{"compound": "amorphous InGaZnO4", "system": "Zn atom (bonded to 6 O; to 5 O without the defect; 3.12 Å from the defect) at an O vacancy holding one H (charge -1; as H on metal; the missing O was bonded to 1 In, 1 Ga and 2 Zn; nearest metals Zn at 1.9 Å, Zn at 2.1 Å, In at 2.7 Å, Ga at 2.7 Å and Zn at 3.1 Å)", "method": "DFT-r2SCAN", "remark": "such values missed their lab check; a learned potential made the glass; metals trap two of the electrons, and in HSE06 such forms are almost never as stable as charge +1", "QCC C_Q for Zn-67 [MHz]": -11.5, "quadrupolar asymmetry parameter η_Q": 0.46}
{"compound": "In-Ga-Zn oxide (amorphous, 4:1:1 metal atomic ratio)", "system": "Zn atom (bonded to 5 O; to 4 O without the defect; 2.74 Å from the defect) at interstitial H (charge -1; as a hydroxyl; nearest metals Zn at 2.3 Å, Ga at 2.5 Å, In at 2.5 Å, Zn at 2.7 Å and Ga at 2.8 Å)", "method": "DFT-r2SCAN", "remark": "such values missed their lab check; a learned potential made the glass; it may ionize in a larger cell; metals trap two of the electrons, and in HSE06 such forms are almost never as stable as charge +1", "QCC C_Q for Zn-67 [MHz]": -24.9, "quadrupolar asymmetry parameter η_Q": 0.83}